Simulation summary

Compound; Space group; Method; Average LO phonon energy [meV]
α-tricalcium dinitride; -; r2SCAN; 63
monoclinic YAgTeSe; P2_1; r2SCAN+rVV10 and r2SCAN; 24
rhombohedral ZnInPS; R3m; r2SCAN; 38
AuGaSe2; P42/m; r2SCAN+rVV10 and r2SCAN; 27
trigonal InGa3N4; P3m1; r2SCAN; 84
tetragonal RbInS2; I4/mcm; r2SCAN+rVV10 and r2SCAN; 31
cubic Ca4Ta6O19; I23; r2SCAN; 71
monoclinic trisilver arsenate; C2/c; r2SCAN; 29
cubic BaTaF7; Pa-3; r2SCAN; 36
tetragonal K2CaZr(C2O4)4·8H2O; I-4; r2SCAN+rVV10 and r2SCAN; 54
rhombohedral SrCaTeSe; R3m; r2SCAN+rVV10 and r2SCAN; 26
beta-lithium metagallate; -; r2SCAN; 83
cubic lutetium sesquioxide; Ia-3; r2SCAN; 70
hexagonal molybdenum(IV) telluride; P-6m2; r2SCAN+rVV10 and r2SCAN; 30
BaAg2Te2; Pnma; r2SCAN+rVV10 and r2SCAN; 15
MgGeP2; P-4m2; r2SCAN; 49
orthorhombic Ca2ZnSb2; Cmc2_1; r2SCAN+rVV10 and r2SCAN; 23
triclinic PtSi3P2; P1; r2SCAN; 41
tetragonal PrSF; P4/nmm; r2SCAN; 43
tetragonal Cu4ZrSe4; I-42m; r2SCAN; 25
GaTaO4; Cmmm; r2SCAN; 76
orthorhombic Na2AgSb; Cmcm; r2SCAN+rVV10 and r2SCAN; 19
orthorhombic SrYCuSe2S; Cmcm; r2SCAN; 27
trigonal palladium(IV) oxide; P-3m1; r2SCAN+rVV10 and r2SCAN; 77
zirconium nickel stannide half-Heusler; -; r2SCAN; 32
monoclinic GeSeS; P2_1/c; r2SCAN+rVV10 and r2SCAN; 34
hexagonal lanthanum fluoroselenide; P6_3/mmc; r2SCAN; 32
rhombohedral Sr3GeN3; R-3; r2SCAN; 52
orthorhombic CsLuCdTe3; Cmcm; r2SCAN+rVV10 and r2SCAN; 16
tetragonal aluminium thiophosphate; P-42c; r2SCAN+rVV10 and r2SCAN; 52
orthorhombic SrIn2Se2S2; Cccm; r2SCAN+rVV10 and r2SCAN; 28
orthorhombic SrZnOSe; Cmc2_1; r2SCAN; 37